TiHf$_{2}$NbO$_{8}$ [Cmm2], +4.5% shear, axes [001] and [100] by SevenNet-l3i5 (machine-learned potential) → energy relative to the unstrained cell 5.473 meV/atom, shear stress 3.216 GPa
beta-Si3N4 [P63/m], -1% biaxial strain in the (0001) plane by PBEsol+D3(BJ) → energy relative to the unstrained cell 3.607 meV/atom, mean in-plane stress, positive in tension -5.595 GPa
TiPdZn$_{2}$ [P4/mmm], (100)-plane biaxial strain: +1.6%, cell clamped out of plane by MACE-MPA-0 (machine-learned potential) → energy relative to the unstrained cell 4.601 meV/atom, mean in-plane stress, positive in tension 2.948 GPa
gallium vanadium carbide GaVC₂ [P3m1, no. 156], (0001)-plane biaxial strain: +2%, cell clamped out of plane by PET-OMAD-S (machine-learned potential) → energy relative to the unstrained cell 11.55 meV/atom, mean in-plane stress, positive in tension 7.382 GPa